Relaxed structures from a DFT study of interstitial O near the interface of amorphous La2O3 on amorphous SiO2

They can include metastable forms and reference structures, such as a clean host or a free molecule. Learned potentials proposed many of the starting structures, and made any amorphous part.

A periodic cell (La72O249Si70), relaxed in HSE06:
391
Lattice="11 11 0 -11 11 0 0 0 26.0342" pbc="T T T"
La -6.008 10.451 0.013
O 4.572 16.774 0.01
Si 1.317 3.887 0.124
La 4.854 10.492 0.1
Si 1.367 14.868 0.067
O -5.299 8.121 0.243
O 0.917 8.211 0.229
O 5.58 8.145 0.251
O 0.974 19.184 0.332
O -3.578 10.753 0.547
La -9.657 11.848 0.491
La 1.314 11.844 0.474
O 7.378 10.847 0.572
La -2.305 3.02 0.841
O -1.042 11.428 0.832
La -2.261 14.015 0.786
O 0.092 14.225 0.819
O 2.701 3.363 0.868
La -0.647 6.492 0.937
O 9.947 11.421 0.863
O 2.707 14.342 0.889
La -0.687 17.476 0.9
O 0.098 3.236 0.969
O -7.873 10.557 1.043
O 2.946 10.331 1.123
La 2.813 7.311 1.387
La 2.797 17.966 1.394
O 6.123 14.286 1.586
O -5.085 14.48 1.58
O -2.193 5.025 2.237
O -2.181 15.91 2.239
O -5.51 10.673 2.437
O 5.317 10.686 2.419
La 7.213 9.097 2.485
O -1.652 19.092 2.476
O 0.938 6.272 2.607
La -3.729 9.067 2.593
O 0.9 17.169 2.579
O -1.385 8.516 2.672
La -4.54 5.326 2.844
O -2.537 13.027 2.836
La -4.508 16.539 2.752
O 4.185 6.039 2.884
O 1.213 11.976 2.903
O 8.607 13.078 2.934
O -9.71 11.65 2.957
O 4.076 16.649 2.954
La 2.83 4.21 3.26
O -8.033 8.322 3.296
La -0.956 11.05 3.274
La 10.059 11.081 3.333
La -4.799 12.794 3.333
O 2.62 8.393 3.431
La -7.716 10.544 3.381
La 2.668 14.815 3.403
La 3.1 10.691 3.518
La 6.357 12.561 3.516
O -4.615 7.496 4.026
O 6.418 7.617 4.063
La -1.268 3.978 4.225
O 3.904 13.105 4.183
O -7.206 13.364 4.227
La 0.31 7.723 4.273
O 7.855 10.4 4.252
La -1.626 14.908 4.316
La -0.115 18.378 4.282
O -4.193 15.155 4.445
O -3.007 10.149 4.554
O 6.893 15.044 4.573
O 1.095 3.902 4.725
O 0.829 14.767 4.917
O -0.636 1.716 5.015
La -7.04 7.119 4.956
La 4.097 7.449 5.047
O 0.572 10.078 4.999
O -1.006 12.682 5
O -0.332 20.517 5.09
La 1.628 1.729 5.458
O 3.672 5.161 5.573
O -0.955 5.835 5.638
O -4.66 12.616 5.592
O 3.578 15.88 5.612
O -1.569 16.979 5.589
La 1.058 12.565 5.708
O -8.12 10.628 5.849
O 6.378 12.427 5.845
O 3.542 10.037 5.876
O 1.679 18.313 5.985
La -3.621 8.427 6.145
La 7.667 8.418 6.074
O 1.823 7.493 6.226
La -5.689 14.604 6.197
La 5.377 14.516 6.282
La -2.673 11.923 6.397
La 8.613 11.978 6.375
La 1.531 5.206 6.749
O 5.566 8.006 6.943
O -5.806 8.133 6.863
La 1.568 16.086 6.865
La 1.212 20.481 6.926
La 1.56 9.608 7.132
O 1.72 2.777 7.532
O 7.58 10.281 7.544
La 5.129 10.575 7.546
O -2.287 14.052 7.54
O -2.17 3.036 7.583
O -3.662 10.252 7.648
O 1.545 13.711 7.646
O -0.403 11.308 7.675
La -2.089 5.581 7.823
La -6.213 10.393 7.782
O 10.611 11.247 7.849
O -2.16 7.894 7.851
La -2.221 16.574 7.925
O -4.645 4.974 7.992
O -2.136 18.852 8.044
O -4.722 15.839 8.107
O -5.928 12.915 8.248
O 5.162 13.051 8.318
O 0.009 5.098 8.563
O -8.264 9.759 8.599
O 3.001 10.846 8.615
O -0.056 16.114 8.61
O 2.992 5.307 8.806
O 2.928 16.428 8.794
La -0.273 2.548 8.957
La 4.929 6.696 9.01
La -0.431 13.656 9.034
La -6.145 6.717 9.059
La -1.646 9.804 9.093
La 9.358 9.831 9.224
La -3.968 13.841 9.253
La -7.76 13.852 9.312
La 7.123 13.973 9.275
La 3.135 13.305 9.355
O 0.781 9.009 9.531
O 5.089 9.081 9.745
O -5.835 9.077 9.77
O -2.112 12.278 10.007
O -2.513 4.676 10.139
O 8.962 12.395 10.078
O -2.459 15.438 10.17
La 1.255 5.872 10.416
O -0.003 8.2 10.448
La 1.319 16.756 10.464
O 1.2 3.529 10.623
O 0.21 19.865 10.602
O 1.197 14.415 10.669
La -8.362 9.691 10.84
La 2.97 9.785 10.75
O -8.39 12.11 10.807
O 6.177 6.528 11.089
O 3.229 7.171 11.082
O 3.173 18.173 11.125
O -4.899 6.601 11.162
O 2.696 12.026 11.191
O -2.435 9.762 11.402
O 8.466 9.822 11.43
O 4.131 14.69 11.435
O 6.537 13.358 11.539
O -6.807 14.725 11.468
La 6.397 8.796 11.642
O -4.471 13.29 11.571
La -4.652 8.872 11.656
La -2.981 5.359 12.144
La -2.953 16.298 12.136
La -2.421 12.127 12.199
La 8.555 12.155 12.233
Si 5.36 14.121 12.335
O 4.914 10.468 12.394
Si -5.61 14.093 12.382
La 2.014 2.489 12.475
O -6.211 10.46 12.453
O -0.384 6.239 12.634
La 2.017 13.545 12.632
O -0.353 17.228 12.624
La 4.274 6.039 12.728
La -0.796 8.713 12.746
La -0.709 19.758 12.671
La 4.28 17.082 12.78
O 1.509 9.601 12.981
O 0.005 12.414 13.015
O 0.043 1.46 13.055
O 1.904 5.002 13.085
O -9.461 9.686 13.126
O -4.994 15.37 13.147
O 5.958 15.404 13.114
O 1.927 16.032 13.119
O -2.168 3.368 13.246
O -2.165 14.312 13.276
O -2.809 18.577 13.334
O -2.823 7.622 13.417
O -6.419 13.025 13.355
O 4.629 13.038 13.355
Si -6.285 11.424 13.712
Si 4.746 11.43 13.651
Si 0.563 5.582 13.777
O 5.698 7.643 13.846
Si 0.569 16.599 13.796
O -5.331 7.712 13.89
O -1.501 10.65 14.027
O 9.529 10.684 14.02
Si 2.051 10.12 14.395
O 3.308 11.156 14.361
Si -0.388 11.737 14.44
Si -0.388 0.781 14.469
O -7.667 11.178 14.528
Si 7.139 7.709 14.566
Si -3.904 7.756 14.628
Si -8.957 10.183 14.557
O -4.919 11.307 14.619
O 6.064 11.289 14.618
O -0.212 15.441 14.644
Si -1.542 3.487 14.716
O -0.24 4.476 14.664
Si -1.513 14.447 14.733
O 0.983 6.788 14.844
O 0.966 17.789 14.887
O 2.571 8.829 15.248
O 0.886 10.997 15.158
O -1.067 2.04 15.301
O -10.129 11.088 15.262
O -1.005 13.002 15.308
O 3.544 6.274 15.369
O -8.508 8.867 15.41
O 7.343 9.11 15.375
O 3.524 17.322 15.414
O -3.682 9.14 15.458
O -2.707 4.114 15.681
O -3.618 6.582 15.717
Si 2.265 7.312 15.669
O -2.653 15.078 15.724
O -3.547 17.552 15.671
Si 2.223 18.324 15.748
Si -4.311 10.54 15.919
Si 6.707 10.493 15.879
O -5.304 15.733 16.189
O 5.648 15.73 16.184
Si -3.758 5.126 16.373
Si -3.709 16.119 16.376
Si 4.275 5.382 16.574
O 7.818 11.401 16.637
Si 4.237 16.386 16.595
O -3.193 11.444 16.671
O 5.501 10.21 16.916
O -5.538 10.3 16.945
O 3.172 4.264 16.968
O 3.111 15.279 16.957
O 2.111 7.32 17.281
O 2.083 18.265 17.363
O 1.008 2.851 17.711
O 4.503 6.421 17.794
O 0.952 13.897 17.765
O 4.484 17.38 17.847
O -3.395 5.148 17.965
Si 8.302 12.139 17.985
Si -2.727 12.173 18.031
O -3.364 16.172 17.976
O -1.091 1.319 18.087
Si 2.41 3.499 18.171
O -1.12 12.347 18.16
O -3.435 13.617 18.207
O 7.594 13.583 18.175
Si 2.375 14.529 18.188
Si 3.344 7.424 18.343
Si 3.338 18.396 18.4
O -7.089 8.882 18.485
O 3.908 8.907 18.494
Si -5.827 9.871 18.465
Si 5.193 9.865 18.451
O -7.583 13.335 18.645
O 3.394 13.364 18.628
Si -0.226 2.535 18.717
O -1.2 3.829 18.838
Si -0.25 13.554 18.803
Si -2.819 3.932 18.868
Si -2.861 14.957 18.924
O -1.243 14.828 18.987
O -4.496 9.142 19.08
O 6.496 9.138 19.123
O -6.202 11.182 19.334
O 4.832 11.223 19.251
O 7.867 11.314 19.287
O -3.191 11.351 19.326
O 1.976 4.508 19.371
O 1.98 15.54 19.397
O 2.86 6.923 19.77
Si -7.255 12.288 19.827
Si 3.773 12.303 19.782
O 2.897 17.924 19.852
Si -3.401 9.92 19.996
Si 7.606 9.923 20.015
O 0.354 2.175 20.194
O -1.94 9.243 20.189
O 0.39 13.173 20.25
O 9.04 9.202 20.251
O -8.598 11.542 20.32
O 2.444 11.532 20.279
O -3.272 4.059 20.412
O -3.409 15.078 20.443
Si 2.521 5.531 20.494
Si 2.509 16.53 20.557
O 3.867 4.837 21.046
O -6.625 13.171 21.034
O 4.426 13.17 20.986
O 0.34 8.219 21.121
Si -9.935 12.031 21.103
Si 1.13 12.004 21.108
O 0.063 10.809 21.192
O 3.812 15.802 21.152
O 0.34 19.239 21.21
O 0.006 21.828 21.19
Si -0.733 9.415 21.281
Si -0.754 20.42 21.334
O -4.135 10.146 21.407
O 6.882 10.237 21.414
O 1.51 5.957 21.693
O 1.471 16.955 21.735
Si 4.436 14.516 21.875
Si -6.643 14.551 21.87
Si -3.492 3.834 21.989
Si -3.594 14.846 22.027
Si 1.357 7.518 22.173
O 2.872 8.145 22.159
O 2.87 19.097 22.241
O 5.924 14.892 22.309
Si 1.341 18.506 22.254
O -5.17 14.861 22.415
O 1.564 1.591 22.537
O 1.696 12.528 22.534
O -3.023 13.41 22.545
O 8.041 13.387 22.513
O -1.453 9.369 22.711
O -2.809 5.01 22.841
O -1.459 20.4 22.773
Si -4.668 10.074 22.892
Si 6.306 10.163 22.886
O -2.926 16.048 22.852
O 4.748 9.761 23.006
O -6.219 9.671 23.083
O 3.613 14.248 23.244
O -7.593 14.402 23.17
Si 3.865 8.448 23.379
Si -7.121 8.366 23.453
O -4.602 11.524 23.606
O 6.377 11.607 23.605
O 0.834 7.823 23.665
O -3.805 9.006 23.735
O 7.147 9.089 23.748
O -6.106 7.177 23.826
O 4.897 7.275 23.761
Si 2.516 13.146 23.797
Si -8.6 13.238 23.776
O 0.832 18.791 23.756
Si -2.221 8.692 23.931
Si -3.467 12.663 23.927
Si 7.564 12.697 23.913
Si 8.719 8.74 23.965
O -1.971 7.124 24.05
O -2.079 18.161 24.064
Si -2.668 5.676 24.31
Si -2.779 16.718 24.316
O -2.196 11.894 24.593
O 8.801 11.901 24.607
O 1.314 3.003 24.725
O 3.021 8.757 24.738
O 0.933 10.39 24.706
O 1.43 13.972 24.68
O -7.948 8.696 24.816
O -10.029 10.348 24.786
O -7.648 12.395 24.762
Si 1.318 8.874 24.863
O 3.381 12.277 24.852
O -4.12 5.978 24.996
O -4.077 13.665 25.006
O 6.988 13.757 24.951
O -4.23 16.993 25.028
Si 1.355 19.833 24.956
Si -5.466 6.839 25.307
Si 5.42 6.887 25.271
O -1.764 9.334 25.333
O -1.787 4.91 25.374
O 9.168 9.35 25.384
O -1.888 15.933 25.356
La -6.209 14.588 25.688
La 4.873 14.503 25.795
O 4.385 5.856 25.934
Si -2.146 10.83 25.869
Si 8.822 10.865 25.903
O 1.358 16.44 25.932
O 1.293 5.462 26.012

A periodic cell (La72O249Si70, charge -1, net moment 1 μB), relaxed in HSE06:
391
Lattice="11 11 0 -11 11 0 0 0 26.0342" pbc="T T T"
Si 1.365 3.876 0.082
La 4.909 10.441 0.103
La -6.15 10.451 0.086
Si 1.345 14.868 0.077
O -5.351 8.106 0.262
O 5.695 8.107 0.258
O 0.98 8.188 0.34
O 0.958 19.155 0.318
La -9.693 11.867 0.479
La 1.313 11.862 0.497
O -3.618 10.791 0.566
O 7.401 10.805 0.589
La -2.271 3.016 0.808
O -1.053 11.389 0.841
O 9.962 11.401 0.847
La -2.317 13.991 0.793
O 0.109 3.23 0.862
O 2.716 3.317 0.86
O 0.09 14.239 0.878
O 2.703 14.329 0.859
La -0.69 17.439 0.924
La -0.668 6.469 0.955
O -8.026 10.456 1.103
O 3.029 10.525 1.112
La 2.816 7.03 1.445
La 2.799 17.986 1.39
O 6.108 14.286 1.54
O -4.89 14.273 1.554
O -2.22 15.936 2.217
O -2.177 4.932 2.256
La -3.81 8.989 2.439
O -5.657 10.591 2.431
O 5.406 10.587 2.441
O -1.6 8.178 2.534
La 7.238 8.965 2.504
O -1.51 19.204 2.538
O 0.906 17.114 2.591
O 0.9 6.227 2.654
La -4.521 5.34 2.764
La -4.539 16.292 2.846
O 4.088 5.651 2.949
O -9.718 11.932 2.937
O -2.42 13.025 2.852
O 8.603 13.027 2.862
O 4.105 16.682 2.912
O 1.26 11.878 2.962
O 3.008 8.342 3.344
La -0.963 11.025 3.305
La 10.053 11.032 3.314
La 2.694 3.789 3.367
O -8.207 8.266 3.366
La 6.361 12.553 3.405
La 2.73 14.8 3.358
La -7.918 10.58 3.482
La 3.167 10.632 3.488
La -4.659 12.512 3.458
O -4.637 7.488 3.995
O 6.383 7.452 4.036
O -6.923 13.217 4.12
O 4.076 13.181 4.103
La -1.4 14.855 4.237
La 0.159 18.534 4.217
La -0.074 7.46 4.322
O -3.133 10.241 4.317
La -1.504 3.827 4.354
O 7.931 10.196 4.362
O -4.086 4.103 4.519
O -4.046 15.029 4.589
O 0.412 20.793 4.816
O 0.939 3.615 4.892
La -6.991 7.095 4.94
O 0.213 9.712 4.87
O 0.974 14.616 4.862
La 3.961 7.083 4.971
O -0.915 1.57 5.087
O -0.931 12.605 5.061
O 3.513 4.84 5.626
O 3.554 15.873 5.58
O -0.991 16.757 5.62
O -1.053 5.694 5.705
O 6.443 12.514 5.696
La 1.216 1.497 5.803
O -4.67 12.383 5.783
La 1.201 12.48 5.807
O 1.722 7.282 6.003
La -3.617 8.562 6.016
O -7.996 10.721 5.986
O 2.894 10.7 5.993
La 7.307 8.529 6.084
O 1.794 18.31 6.056
La -5.7 14.432 6.192
La 5.335 14.471 6.166
La -2.536 11.961 6.542
La 8.465 11.95 6.566
La 1.406 16.092 6.747
La 1.374 5.085 6.769
O -5.774 8.157 6.833
O 5.153 8.155 6.86
La 1.208 9.351 7.015
La 1.347 20.403 7.023
O -1.87 8.016 7.422
O -2.272 3.12 7.539
O 7.252 10.27 7.628
O -2.294 14.073 7.566
O -3.655 10.231 7.673
La -6.154 10.537 7.68
La 4.748 10.474 7.744
O 10.544 10.88 7.651
O -0.451 11.066 7.72
O 1.447 13.757 7.723
La -2.231 16.561 7.747
O 1.416 2.749 7.753
O -2.31 18.843 7.786
La -2.223 5.733 7.945
O -4.736 4.943 8.076
O -4.77 15.925 8.053
O 4.951 13.003 8.23
O -6.028 13.005 8.288
O 2.722 9.756 8.643
O -0.113 16.213 8.579
O -0.111 5.286 8.659
O -8.21 9.928 8.682
O 2.888 5.402 8.847
O 2.876 16.386 8.804
La -6.212 6.772 9.005
La 4.813 6.776 9.047
La -1.722 9.656 9.135
La -0.506 2.893 9.246
La 9.233 9.683 9.151
La -0.467 13.824 9.202
La 6.983 13.914 9.194
La 3.133 13.943 9.349
La -4.012 13.953 9.258
La -7.872 13.943 9.374
O -5.843 9.119 9.793
O 5.131 9.134 9.796
O 8.849 12.289 9.926
O -2.173 12.418 10.02
O -2.379 4.298 10.141
O -2.454 15.536 10.105
O -2.84 7.279 10.226
La 1.125 17.085 10.419
La 1.198 6.098 10.463
O 0.189 8.568 10.506
O -0.114 19.374 10.457
O 1.166 3.674 10.741
O 1.122 14.681 10.723
O 2.574 12.199 10.847
La -7.963 9.841 10.884
La 2.748 9.78 10.865
O -8.29 12.232 10.938
O -4.978 6.471 11.057
O 6.112 6.588 11.113
O 3.195 7.27 11.142
O 3.153 18.253 11.086
O 8.428 9.823 11.412
O -2.44 9.915 11.427
O 6.475 13.337 11.505
O -6.841 14.83 11.522
O 4.137 14.768 11.488
La -4.474 8.757 11.572
O -4.464 13.475 11.561
La 6.315 8.868 11.683
La -2.949 5.402 12
La 8.526 12.165 12.132
La -2.985 16.346 12.095
La -2.489 12.159 12.207
O 4.764 10.504 12.448
O -5.951 10.564 12.372
Si 5.373 14.146 12.36
Si -5.62 14.206 12.406
La 1.988 13.576 12.533
La 2.021 2.594 12.571
O -0.289 6.278 12.631
La -0.735 8.759 12.626
O -0.323 17.237 12.649
La -0.764 19.72 12.607
La 4.248 17.072 12.727
La 4.253 6.109 12.793
O 0.009 1.486 12.914
O -9.451 9.648 12.975
O 0.011 12.479 13.026
O 1.523 9.71 13.086
O 6.005 15.421 13.108
O -2.174 3.389 13.195
O 1.969 5.055 13.229
O -2.163 14.399 13.24
O -5.015 15.471 13.198
O 1.958 16.025 13.216
O -2.778 7.603 13.383
O -6.365 13.089 13.369
O 4.595 13.072 13.36
O -2.82 18.575 13.361
Si -6.19 11.478 13.651
Si 4.698 11.472 13.708
Si 0.587 5.632 13.832
O -5.288 7.668 13.804
Si 0.585 16.605 13.833
O 5.682 7.707 13.897
O 9.516 10.711 13.929
O -1.506 10.702 14.009
Si -0.39 0.806 14.341
O -7.634 11.146 14.323
Si -8.943 10.177 14.395
Si -0.42 11.796 14.441
Si 2.021 10.215 14.519
O 3.295 11.233 14.496
Si -3.872 7.734 14.572
Si 7.134 7.746 14.592
O 6.051 11.317 14.623
Si -1.553 3.502 14.664
O -0.259 4.506 14.651
O -4.898 11.374 14.654
Si -1.547 14.507 14.713
O -0.239 15.488 14.69
O 0.958 6.827 14.931
O 0.964 17.816 14.911
O -10.091 11.125 15.084
O -1.033 2.052 15.217
O 0.844 11.105 15.23
O -8.497 8.899 15.306
O -1.082 13.053 15.292
O 3.533 6.377 15.438
O 2.496 8.911 15.378
O -3.696 9.135 15.389
O 7.368 9.159 15.374
O 3.546 17.367 15.404
O -2.709 4.091 15.668
O -3.595 6.585 15.694
O -2.711 15.125 15.686
O -3.579 17.612 15.726
Si 2.243 18.37 15.717
Si 2.227 7.376 15.757
Si -4.298 10.524 15.901
Si 6.702 10.524 15.884
O -5.34 15.783 16.207
O 5.658 15.753 16.181
Si -3.742 5.13 16.351
Si -3.74 16.157 16.377
Si 4.249 5.439 16.611
O 7.806 11.433 16.649
Si 4.251 16.424 16.581
O -3.176 11.378 16.704
O 5.495 10.219 16.918
O -5.54 10.259 16.907
O 3.129 15.315 16.949
O 3.134 4.322 16.976
O 2.111 18.362 17.334
O 2.091 7.344 17.373
O 0.99 2.9 17.739
O 1.003 13.873 17.734
O 4.492 17.418 17.836
O -3.377 5.157 17.948
O 4.488 6.431 17.867
Si -2.691 12.151 18.029
Si 8.299 12.162 17.997
O -3.369 16.168 17.971
O -1.094 1.351 18.088
O -1.082 12.329 18.122
Si 2.398 3.545 18.188
O -3.397 13.599 18.173
O 7.582 13.599 18.189
Si 2.406 14.537 18.168
Si 3.338 7.442 18.418
Si -5.798 9.89 18.446
Si 3.35 18.436 18.388
O -7.063 8.912 18.534
O 3.92 8.922 18.542
Si 5.204 9.879 18.459
O -7.581 13.378 18.627
O 3.439 13.386 18.618
Si -0.232 2.555 18.748
Si -0.217 13.545 18.752
O -1.219 3.834 18.909
Si -2.839 3.949 18.883
O -1.199 14.831 18.893
Si -2.819 14.944 18.878
O -4.456 9.178 19.055
O 6.521 9.155 19.106
O -6.158 11.234 19.271
O 4.852 11.239 19.261
O 7.879 11.336 19.306
O 1.984 4.537 19.408
O -3.123 11.368 19.364
O 1.986 15.535 19.382
Si -7.222 12.318 19.787
Si 3.788 12.323 19.78
O 2.87 17.939 19.82
O 2.871 6.943 19.853
Si -3.38 9.933 20.01
Si 7.62 9.934 20.016
O 0.372 2.166 20.21
O -1.936 9.226 20.236
O 9.061 9.225 20.247
O 0.387 13.177 20.219
O -8.557 11.553 20.277
O 2.451 11.557 20.265
O -3.339 4.071 20.417
O -3.314 15.056 20.411
Si 2.52 16.538 20.527
Si 2.519 5.54 20.555
O -6.582 13.185 20.996
O 4.42 13.186 20.997
O 3.85 4.833 21.118
Si -9.884 12.02 21.092
Si 1.127 12.017 21.087
O 3.853 15.834 21.094
O 0.332 8.213 21.22
O 0.077 10.806 21.167
O 0.341 19.218 21.199
O 0.066 21.81 21.189
Si -0.729 9.425 21.324
Si -0.728 20.42 21.33
O -4.158 10.142 21.399
O 6.873 10.211 21.411
O 1.496 16.945 21.723
O 1.497 5.948 21.752
Si -6.576 14.539 21.872
Si 4.411 14.545 21.868
Si -3.528 3.825 21.998
Si -3.511 14.825 21.991
O 2.866 8.117 22.241
Si 1.35 18.495 22.244
O 2.87 19.106 22.227
Si 1.348 7.501 22.265
O -5.09 14.88 22.34
O 5.894 14.881 22.358
O 1.658 12.545 22.522
O -9.347 12.566 22.521
O -2.967 13.377 22.504
O 8.016 13.371 22.5
O -2.833 4.999 22.84
O -1.446 9.441 22.757
O -2.825 16.013 22.822
O -1.435 20.408 22.767
Si -4.686 10.095 22.89
Si 6.322 10.114 22.892
O -6.238 9.696 23.073
O 4.771 9.702 23.051
O -7.446 14.309 23.215
O 3.518 14.329 23.199
Si -7.128 8.387 23.444
Si 3.878 8.402 23.448
O -4.607 11.554 23.574
O 6.394 11.556 23.615
O -3.823 9.026 23.731
O 7.179 9.029 23.721
O 0.842 18.776 23.744
O -6.109 7.2 23.812
O 4.89 7.21 23.822
O 0.849 7.788 23.768
Si -8.52 13.189 23.78
Si 2.473 13.186 23.779
Si -2.24 8.713 23.934
Si -3.444 12.661 23.893
Si 7.564 12.669 23.905
Si -2.244 19.71 23.949
O -1.985 7.142 23.974
O -2.006 18.136 24.032
Si -2.678 5.703 24.289
Si -2.697 16.685 24.288
O -2.208 11.871 24.598
O 8.805 11.878 24.602
O 1.395 3.01 24.674
O 1.372 13.976 24.684
O -7.957 8.704 24.811
O 3.059 8.731 24.818
O -10.055 10.333 24.769
O 0.957 10.35 24.778
O -7.637 12.31 24.803
O 3.387 12.336 24.798
O -4.038 13.711 24.929
O 6.988 13.73 24.938
O -4.116 6.022 24.995
Si 1.356 8.841 24.965
O -4.15 16.97 24.977
Si 1.339 19.823 24.952
Si -5.49 6.839 25.294
Si 5.509 6.84 25.302
O -1.816 15.907 25.341
O -1.797 4.943 25.356
O -1.822 9.311 25.369
O 9.176 9.322 25.376
La 4.853 14.475 25.745
La -6.141 14.506 25.769
Si -2.178 10.825 25.89
Si 8.832 10.836 25.899
O 1.35 16.441 25.948
O 1.365 5.453 26.003
O 4.536 5.783 26.027
O 4.552 16.756 26.001
